[HSE06 hybrid DFT] divanadium pentoxide (Pnma): calculated band gap = 3.18 eV [experiment: V2O5 (Pmmn): band gap 2.35 eV]
[r²SCANh] In14La16O48RuSn (P-1): calculated band gap = 1.94 eV
[HSE06 hybrid DFT] IrMo8O32Sc7 (C2/m): calculated band gap = 1.68 eV
[r²SCAN+rVV10] bismuth arsenide (R-3c): calculated band gap = 0.00 eV
[r2SCAN meta-GGA] C8ScZr7 (Fm-3m): calculated band gap = 0.00 eV
[r2SCAN meta-GGA] La2Sc3O7 (C2/m): calculated band gap = 0.00 eV
[HSE06 hybrid DFT] Al2BaN4Sr2 (Pnna): calculated band gap = 2.60 eV
[HSE06 hybrid DFT] H2HfO6Te (P1): calculated band gap = 4.76 eV
[HSE06 hybrid DFT] TaPtAl (P63/mmc): calculated band gap = 0.00 eV
[r2SCAN meta-GGA] Mn4Pd (I4/m): calculated band gap = 0.00 eV
[HSE06 hybrid DFT] Hg7MoNP12 (P6_3): calculated band gap = 0.25 eV
[HSEsol] Br36Hf5Mg6Pd (P321): calculated band gap = 2.47 eV
[r2SCAN meta-GGA] AgO2Pd (I4_1/amd): calculated band gap = 0.00 eV
[HSE06 hybrid DFT] scandium sesquioxide (Pbcn): calculated band gap = 5.41 eV [experiment: Sc2O3 (Ia-3): band gap 6.0 eV (approximate)]
[r2SCAN meta-GGA] Mg3Se2S (P63/mmc): calculated band gap = 3.32 eV
[r2SCAN meta-GGA] P23Pd18S13 (P1): calculated band gap = 0.00 eV
[HSE06 hybrid DFT] stannic selenide (Fd-3m): calculated band gap = 0.94 eV [experiment: SnSe2 (P-3m1): band gap 1.0 eV]
[r2SCAN meta-GGA] NaO10Sr2Ta5 (P2_1/m): calculated band gap = 1.33 eV
[HSE06 hybrid DFT] Al2BiO6Y (P2_1/m): calculated band gap = 4.72 eV
[HSE06 hybrid DFT] Zn8AuSb16F63 (Cm): calculated band gap = 3.03 eV
[HSE06 hybrid DFT] Ce2O6Zr (Ccce): calculated band gap = 3.65 eV
[r2SCAN meta-GGA] CsAlSi (P4/nmm): calculated band gap = 0.00 eV
[r2SCAN meta-GGA] BN3TaZr3 (Cmcm): calculated band gap = 0.00 eV
[HSE06 hybrid DFT] rhombohedral K2O3Sn2: calculated band gap = 1.64 eV
[HSE06 hybrid DFT] LiSr2Mg2ScN4 (P21/m): calculated band gap = 3.12 eV
[r2SCAN meta-GGA] HgSr7Te7 (P4/nmm): calculated band gap = 0.87 eV
[r2SCAN meta-GGA] BCNa (P6_3/mmc): calculated band gap = 1.37 eV
[r2SCAN meta-GGA] ordered NiSb0.5As0.5 (Pmmn): calculated band gap = 0.00 eV
[r2SCAN meta-GGA] Ac9Br36Ca18NP8 (P3m1): calculated band gap = 2.45 eV
[G0W0 with spin-orbit coupling] BeTe3Zn2 (Cc): calculated band gap = 2.91 eV
[HSE06 hybrid DFT] InSbO4 (I41md): calculated band gap = 2.21 eV
[r²SCAN+rVV10] K2Se4ZnZr (Cm): calculated band gap = 0.92 eV